{"compound": "HfTa6P4", "space_group": "P-6m2", "method": "MACE-MPA-0 (machine-learned potential)", "remark": "doubtful: the cell is unstable against strain in DFT", "C44 [GPa]": 96.69, "VRH Poisson's ratio": 0.338, "longitudinal sound speed in the polycrystalline material [km s⁻¹]": 5.035, "aggregate shear-wave velocity V_S [km s⁻¹]": 2.490, "Debye characteristic temperature from elastic data [K]": 329.6}